First-principles data

| Compound | Space group | Case | Functional | Remark | Result |
|---|---|---|---|---|---|
| amorphous Si$_3$N$_4$ surface with 4.3 NH$_2$ nm⁻² and 4.3 NH nm⁻² | - | reaction N-H* + HfCl4 → N-HfCl3* + HCl at a full inhibitor layer of acetylacetone (enol) (bound by Hacac + NH2* → C5H7O2* + NH3; 3.4 per nm²), less one molecule per cell,, lateral cell area: 1.16 nm² | optB88-vdW//r2SCAN+rVV10 | not checked against measurements; from a constrained structure, not a true saddle; its edge-sharing tetrahedra may be unusually reactive; one patch of a glass that a learned potential made; the slab has a lower form | transition-state energy (relative to the separated reactants) -0.23 eV; activation barrier (from the adsorbed state) 1.33 eV; shift of the transition-state energy by the inhibitor (inhibited less uninhibited surface, each at its best site) 0.99 eV |
| Cu$_3$Al | No. 59 | copper-on-aluminum-site plus aluminum monovacancy pair, axes labelled so that a is shorter than b | r2SCAN | not checked against measurements; its lowest form is Cu vacancy plus 2 × Cu on Al's site; a lower path may exist | migration volume (along c) 2.6 Å³; Vineyard attempt frequency (along c) 6.3 THz; magnitude of the saddle's imaginary frequency (along c) 2.7 THz |
| isolated Ba⁰–W⁰ atom pair | - | lowest electronic state found, relative to the separated-atom limit | scalar-relativistic MP2 | not checked against measurements; lacks spin-orbit coupling, which matters here | interaction energy (1.2 Å apart) 133.9 eV; interaction energy (1.3 Å apart) 87.33 eV; interaction energy (1.4 Å apart) 56.99 eV; interaction energy (1.5 Å apart) 36.71 eV; interaction energy (1.6 Å apart) 22.92 eV; interaction energy (1.8 Å apart) 7.985 eV |
| Pca2₁ HfO$_2$ with Sc on 6.25% and Ta on 6.25% of the cation sites | - | fully relaxed, one Hf$_{28}$Sc$_2$Ta$_2$O$_{64}$ special quasirandom structure (SQS), single-domain, x_1 along the long axis and x_3 along P, with P referenced to fluorite | PBEsol | not checked against measurements | elastic constant C11 384 GPa; elastic constant C22 395 GPa; elastic constant C33 386 GPa; elastic constant C23 129 GPa; elastic constant C13 114 GPa; elastic constant C12 149 GPa |
| F at the Cu(111)/α-quartz SiO$_2$(0001) coincidence interface with O-terminated SiO$_2$ | - | substituting on the most open Cu site, one solute atom per 0.66 nm², matched at 4:1 surface cells, rotated by 0°, SiO$_2$ strained by 2.8% and 2.8% | r2SCAN | not checked against measurements; an idealized interface, with no sites tried inside the SiO2; the solute relaxes over 1 Å off that site | segregation energy from a substitutional site in bulk Cu (negative if bound) -1.77 eV |
| graphite(0001) surface | - | one impact of a neutral 5 eV Ar atom, angle to normal: 60°, impact parameters: 1.74 Å and 1.03 Å (two top-layer C atoms), slab temperature: 0 K, time: at max. force on projectile | RPBE on r2SCAN geometries | not checked against measurements; one trajectory, not a mean | potential energy (relative to the slab at rest and the projectile far away) 1.12 eV |
| AbBcA BaCcB configuration of double-layer Ga$_2$S$_3$ (α-In$_2$Se$_3$ structure type, outer cations tetrahedral, inner cations octahedral) | - | anion positions in capital letters, lowest atomic plane first | HSE06 on r2SCAN+rVV10 geometries | not checked against measurements | mean electrostatic potential at the upper layer's atoms minus the lower's 13.2 mV |
| Rh(hfac)(CO) adsorbed on Rh(211) | - | hfac: hexafluoroacetylacetonate | rev-vdW-DF2 | this method missed its lab check | formation energy (against Rh(s), CH4(g), H2O(g), HF(g) and H2(g)) 9.13 eV |
| Mo(cyclo[CCHCHCHCH]) adspecies on the (321) surface of molybdenum | - | - | r2SCAN+rVV10//rev-vdW-DF2 | the same calculation in rev-vdW-DF2 missed its lab check | formation energy (against Mo(s), CH4(g) and H2(g)) 4.59 eV |
| methylated amorphous SiO2 (a model of SiOCH), with 2.8 Si-CH3 and 1.4 OH per nm² | - | reaction [C4H12NSi]* + CoCp(CO)2 → [C4H12NSi]Co(C5H5)(CO)* + CO (CoCp(CO)2 = dicarbonyl(cyclopentadienyl)cobalt) at a full inhibitor layer of bis(dimethylamino)dimethylsilane (bound by SiMe2(NMe2)2 + H* → SiC4H12N* + C2H7N; 0.7 per nm²), 1.45 nm² cell, gas at 10 Pa | transition-state theory on HSE06-D3(BJ)//r2SCAN+rVV10 | not checked against measurements; its electronic state is in doubt; one patch of a glass that a learned potential made; the slab may have a lower form; with estimated vibrations | Arrhenius activation energy of the reaction from the adsorbed state (250 °C) 1.63 eV; log10 of the rate constant of the reaction from the adsorbed state in s⁻¹ (250 °C) -3.4; log10 of the reverse rate constant in s⁻¹ (250 °C) 11.6; log10 of the reaction probability per collision (250 °C) -15.8 |
| Rh 5-atom cluster supported on TiN(111) with a complete NH layer occupying the next layer of N sites | - | most stable configuration found, no reaction with the surface | PBEsol | the same calculation in r2SCAN+rVV10 missed its lab check; rests on an intact structure that is metastable against reacting with the surface; an idealized termination | binding energy per atom against isolated adatoms (positive if bound) 0.45 eV; energy to detach one atom as an isolated adatom 1.09 eV; energy per atom relative to the bulk metal 2.58 eV; binding energy per atom against free atoms (positive if bound) 4.09 eV |
| gaseous Ta(NtBu)(NEt2)2⁻ | - | singlet, anion of: (tert-butylimido)bis(diethylamido)tantalum | ωB97X-D3(BJ) | - | zero-point energy 10.967 eV |
| low-density amorphous InGaZnO$_4$ (5.53 g/cm³) | - | O atom (bonded to 1 In, 1 Ga and 2 Zn; 2.70 Å from the defect) at an O vacancy holding one H (charge -1; as H on metal; the missing O was bonded to 2 In, 1 Ga and 1 Zn; nearest metals Zn at 1.6 Å, In at 2.0 Å, In at 2.7 Å, Ga at 3.3 Å and Zn at 3.4 Å) | HSE06 on r2SCAN geometries | such values missed their lab check; a learned potential made the glass; metals trap two of the electrons, and in HSE06 such forms are almost never as stable as charge +1; includes a lasting rearrangement of the glass | quadrupole coupling C_Q of ¹⁷O -3.93 MHz |
| polar orthorhombic (Pca21) ZrO2 with Ge on 6.25% of the cation sites and uncompensated vacancies on 1.56% of the O sites | - | stress-free, one quasi-random Zr30Ge2O63 cell, uniform polarization reversal through the tetragonal structure | r2SCAN+rVV10 | - | mean travel of the anions relative to the cations 0.445 Å; effective charge of an anion over its travel -1.99 e |
| CsCl-type OsAl | - | - | r2SCAN + spin-orbit coupling | not checked against measurements | squared Drude plasma energy 62.8 eV² |
| the reaction CH3NC(CH3)NCH2O* → CH3NC(CH3)NCHO* + H* on Cu(111) | - | - | RPBE//rev-vdW-DF2 | - | activation barrier from the adsorbed reactant 0.80 eV |